At the r2SCAN+U level, Cr4OF11 (space group P2) shows a C11 of 138 GPa, a C12 of 61.0 GPa, a C13 of -3.7 GPa, a C22 of 101 GPa, a C23 of -27.1 GPa and a C33 of 202 GPa.
At the r2SCAN+rVV10 level, Ca6S5 (space group C2/m, monoclinic) shows a C11 of 102 GPa, a C12 of 27.0 GPa, a C13 of 31.6 GPa, a C22 of 102 GPa, a C23 of 31.7 GPa and a C33 of 97.5 GPa.
According to r2SCAN, Er2Rh3Ge (space group R-3m) has a C11 of 256 GPa, a C12 of 80.8 GPa, a C13 of 110 GPa, a C33 of 287 GPa, a C44 of 34.7 GPa and a C14 of 7.0 GPa.
According to r2SCAN+rVV10, WMoTe4 (space group Cmm2) (remark: elastically unstable) has a C11 of 130 GPa, a C12 of 16.3 GPa, a C13 of 29.4 GPa, a C22 of 37.4 GPa, a C23 of 7.0 GPa and a C33 of 130 GPa.
According to r2SCAN, V2Ni5Pt5 (space group C2/m) has a C11 of 306 GPa, a C12 of 180 GPa, a C13 of 174 GPa, a C22 of 299 GPa, a C23 of 185 GPa and a C33 of 324 GPa.
According to r2SCAN, MgZn2Ga (space group Cmcm) has a C44 of 55.7 GPa, a C55 of 42.1 GPa and a C66 of 22.3 GPa.
At the r2SCAN level, Zr4Cr (space group I4/m, tetragonal) shows a C16 of 23.8 GPa.
At the r2SCAN+rVV10 level, AuSeBr (space group Pnma) shows a C44 of 16.1 GPa, a C55 of 9.1 GPa and a C66 of 10.6 GPa.
According to r2SCAN+rVV10, C10H18N2O2 (space group P-1, triclinic) has a C44 of 7.4 GPa, a C55 of 5.2 GPa, a C66 of 5.7 GPa, a C14 of 0.6 GPa, a C15 of -4.2 GPa and a C16 of -1.8 GPa.
At the r2SCAN level, BaMg11Al (space group C2/m, monoclinic) shows a C46 of -0.5 GPa.
According to r2SCAN, Y2Ni15Zn2 (space group R-3m) has a C11 of 273 GPa, a C12 of 123 GPa, a C13 of 102 GPa, a C33 of 315 GPa, a C44 of 67.2 GPa and a C14 of -3.5 GPa.
According to r2SCAN, VW5Ir6 (space group Immm) has a C44 of 229 GPa, a C55 of 301 GPa and a C66 of 231 GPa.
At the r2SCAN level, PtSc6Se5 (space group C2/m, monoclinic) shows a C11 of 134 GPa, a C12 of 35.7 GPa, a C13 of 42.4 GPa, a C22 of 137 GPa, a C23 of 44.0 GPa and a C33 of 121 GPa.
According to r2SCAN, AgMoO3F (space group P2_1/m, monoclinic) has a C46 of -1.4 GPa.
At the r2SCAN level, ZnTiO3 (space group P-1, triclinic) shows a C24 of 1.8 GPa, a C25 of -12.4 GPa, a C26 of 15.8 GPa, a C34 of 4.4 GPa, a C35 of -9.3 GPa and a C36 of 6.5 GPa.
According to r2SCAN, Sc4Mo2Ga3C3 (space group C2/c, monoclinic) has a C46 of -2.7 GPa.
At the r2SCAN level, Mg2FePt9 (space group P4/mmm) shows a C11 of 302 GPa, a C12 of 176 GPa, a C13 of 177 GPa, a C33 of 301 GPa, a C44 of 114 GPa and a C66 of 113 GPa.
According to r2SCAN, arsenopyrite-type RuSbTe has a C11 of 222 GPa, a C12 of 63.0 GPa, a C13 of 61.0 GPa, a C22 of 269 GPa, a C23 of 52.4 GPa and a C33 of 227 GPa.
At the r2SCAN+rVV10 level, La6Sb2Te3S (space group C2/m, monoclinic) shows a C44 of 66.9 GPa, a C55 of 26.7 GPa, a C66 of 21.5 GPa, a C15 of 20.2 GPa, a C25 of -11.0 GPa and a C35 of -8.8 GPa.
According to r2SCAN+U, CuFeF5 (space group P-1, triclinic) has a C11 of 183 GPa, a C12 of 14.8 GPa, a C13 of 25.3 GPa, a C22 of 45.2 GPa, a C23 of 34.4 GPa and a C33 of 100 GPa.
According to r2SCAN, Sr2MgGa2As4 (space group C2/m, monoclinic) has a C46 of 2.5 GPa.
At the r2SCAN level, BiCuS2 (space group Pm, monoclinic) shows a C46 of 9.0 GPa.
At the r2SCAN level, La2Ti3O9 (space group P2_1, monoclinic) shows a C44 of 16.8 GPa, a C55 of 27.7 GPa, a C66 of 38.5 GPa, a C15 of -1.2 GPa, a C25 of -11.6 GPa and a C35 of -20.8 GPa.
At the r2SCAN level, Ta2V3C4 (space group C2/m, monoclinic) shows a C46 of 4.1 GPa.
According to r2SCAN, Ca2LaPt3 (space group Cmmm, orthorhombic) has a C44 of 27.4 GPa, a C55 of 26.5 GPa and a C66 of 33.2 GPa.
According to r2SCAN, filled skutterudite YRu4P12 has a C11 of 312 GPa, a C12 of 107 GPa and a C44 of 109 GPa.
According to r2SCAN+rVV10, Tl2PuBr6 (space group P-31m) has a C11 of 19.9 GPa, a C12 of 15.7 GPa, a C13 of 4.9 GPa, a C33 of 14.3 GPa, a C44 of 2.3 GPa and a C15 of 2.2 GPa.
According to r2SCAN, Zn3FeCr8S16 (space group R3m) has a C11 of 158 GPa, a C12 of 64.8 GPa, a C13 of 59.3 GPa, a C33 of 165 GPa, a C44 of 41.7 GPa and a C14 of -7.9 GPa.
At the r2SCAN level, Ca2MnAs2 (space group Cmc2_1, orthorhombic) shows a C11 of 104 GPa, a C12 of 37.1 GPa, a C13 of 32.7 GPa, a C22 of 84.9 GPa, a C23 of 34.0 GPa and a C33 of 68.7 GPa.
According to r2SCAN+rVV10, C34H20CaO8 (space group P-1, triclinic) has a C45 of -4.1 GPa, a C46 of 6.6 GPa and a C56 of -1.3 GPa.
At the r2SCAN level, Mg2Pt2Al3 (space group C2/m, monoclinic) shows a C11 of 165 GPa, a C12 of 58.9 GPa, a C13 of 54.7 GPa, a C22 of 208 GPa, a C23 of 88.2 GPa and a C33 of 209 GPa.
According to r2SCAN, Hf2TiRu (space group P4/mmm, tetragonal) has a C11 of 275 GPa, a C12 of 82.6 GPa, a C13 of 95.2 GPa, a C33 of 172 GPa, a C44 of 71.7 GPa and a C66 of 52.1 GPa.